{"compound": "Sc2TcZn", "space_group": "Fm-3m", "method": "anisotropic Eliashberg theory in PBEsol", "superconducting temperature by anisotropic Eliashberg theory [K]": 0.9}
{"compound": "CaZn2Al2", "space_group": "I4/mmm", "method": "anisotropic Eliashberg theory in PBEsol", "superconducting temperature by anisotropic Eliashberg theory [K]": 0.0}
{"compound": "CaLaSi4", "space_group": "P6/mmm", "method": "anisotropic Eliashberg theory in PBEsol", "superconducting temperature by anisotropic Eliashberg theory [K]": 3.5}
{"compound": "Ni3CdZn2", "space_group": "P4/mmm", "method": "anisotropic Eliashberg theory in PBEsol", "superconducting temperature by anisotropic Eliashberg theory [K]": 0.0}
{"compound": "Ti4Mo2ZnGe", "space_group": "P4/mmm", "method": "anisotropic Eliashberg theory in PBEsol", "superconducting temperature by anisotropic Eliashberg theory [K]": 0.0}
{"compound": "MgZnGa6", "space_group": "Fm-3m", "method": "anisotropic Eliashberg theory in PBEsol", "superconducting temperature by anisotropic Eliashberg theory [K]": 4.7}
{"compound": "Nb5Bi2", "space_group": "I4/mmm", "method": "anisotropic Eliashberg theory in PBEsol", "superconducting temperature by anisotropic Eliashberg theory [K]": 2.4}
{"compound": "Sr3ReN4", "space_group": "Fmm2", "method": "anisotropic Eliashberg theory in PBEsol", "superconducting temperature by anisotropic Eliashberg theory [K]": 3.7}
{"compound": "CaCuSi", "space_group": "P63/mmc", "method": "anisotropic Eliashberg theory in PBEsol", "superconducting temperature by anisotropic Eliashberg theory [K]": 1.2}
{"compound": "LiNb2Se4", "space_group": "P-3m1", "method": "anisotropic Eliashberg theory in PBEsol", "superconducting temperature by anisotropic Eliashberg theory [K]": 2.7}
{"compound": "PtMoS", "space_group": "P4/nmm", "method": "anisotropic Eliashberg theory in PBEsol", "superconducting temperature by anisotropic Eliashberg theory [K]": 0.2}
{"compound": "BaCu2Ga", "space_group": "P63/mmc", "method": "anisotropic Eliashberg theory in PBEsol", "superconducting temperature by anisotropic Eliashberg theory [K]": 1.8}
{"compound": "BaCd", "space_group": "Pm-3m", "method": "anisotropic Eliashberg theory in PBEsol", "superconducting temperature by anisotropic Eliashberg theory [K]": 0.2}
{"compound": "HfAu4", "space_group": "I4/m", "method": "anisotropic Eliashberg theory in PBEsol", "superconducting temperature by anisotropic Eliashberg theory [K]": 0.0}
{"compound": "Ti2MoHg", "space_group": "Fm-3m", "method": "anisotropic Eliashberg theory in PBEsol", "superconducting temperature by anisotropic Eliashberg theory [K]": 0.2}
{"compound": "Sc3AlB", "space_group": "Pm-3m", "method": "anisotropic Eliashberg theory in PBEsol", "superconducting temperature by anisotropic Eliashberg theory [K]": 7.7}
{"compound": "shandite-type Rh3Pb2Se2", "method": "anisotropic Eliashberg theory in PBEsol", "superconducting temperature by anisotropic Eliashberg theory [K]": 0.6}
{"compound": "Ra2AuTl", "space_group": "Amm2", "method": "anisotropic Eliashberg theory in PBEsol", "superconducting temperature by anisotropic Eliashberg theory [K]": 0.2}
{"compound": "HfAs", "space_group": "Fm-3m", "method": "anisotropic Eliashberg theory in PBEsol", "superconducting temperature by anisotropic Eliashberg theory [K]": 5.6}
{"compound": "RhIrAl2", "space_group": "Fm-3m", "method": "anisotropic Eliashberg theory in PBEsol", "superconducting temperature by anisotropic Eliashberg theory [K]": 0.0}
{"compound": "Rh4Hg3Sn", "space_group": "Im-3m", "method": "anisotropic Eliashberg theory in PBEsol", "superconducting temperature by anisotropic Eliashberg theory [K]": 0.0}
{"compound": "LiCa", "space_group": "Pm-3m", "method": "anisotropic Eliashberg theory in PBEsol", "superconducting temperature by anisotropic Eliashberg theory [K]": 0.0}
{"compound": "ScGeH", "space_group": "Cmcm", "method": "anisotropic Eliashberg theory in PBEsol", "superconducting temperature by anisotropic Eliashberg theory [K]": 0.4}
{"compound": "Ra2SrCa", "space_group": "F-43m", "method": "anisotropic Eliashberg theory in PBEsol", "superconducting temperature by anisotropic Eliashberg theory [K]": 0.1}